Calculated properties

beta-silicon nitride, Cr_Si, net charge 0, S = 1 spin state, roughly Cs-symmetric by r2SCAN on HSE06 geometries → summed spin population Σρ(Cr) 1.86 electrons, summed spin population Σρ(N) 0.08 electrons, summed spin population Σρ(Si) 0.06 electrons